First-principles data

Q: What does DD-r2SCANH with spin-orbit coupling give for NaScHfO4 (Pmc21)?
A: The difference between the lowest direct and fundamental band gaps (E$_{dir}$ − E$_g$) in DD-r2SCANH is 0.00 eV.

Q: What does DFT-HSE06 give for Sr2Cu2ZnO2S2 (I4/mmm)?
A: The magnetic moment per atom is 0.00 μ_B/atom.

Q: What does DFT-r2SCAN give for a HfZnAl(011) slab (No. 74)?
A: The hydrogen adsorption energy calculated with the r²SCAN functional is -0.748 eV.

Task: estimate the r2SCAN+rVV10 result for NaBC (P63/mmc).
Answer: bulk modulus B 145 GPa

Q: What does DFT-r2SCAN give for a cadmium germanium nitride(120) slab (No. 33)?
A: The γ$_{surf}$ is 1.63 J/m^2.

Task: estimate the DD-RSH-CAM with spin-orbit coupling result for Sr$_2$Zn$_2$As$_3$ (No. 12).
Answer: calculated energy band gap 0.67 eV

Q: What does DFT-r2SCAN give for sodium cyanate (No. 160)?
A: The self-trapped hole (STH) level above E$_v$ is 1.60 eV and the self-trapping energy of the hole polaron is 0.63 eV.

Task: estimate the DFT-r2SCAN result for GdFeB4 (Pbam).
Answer: formation enthalpy -0.54 eV per atom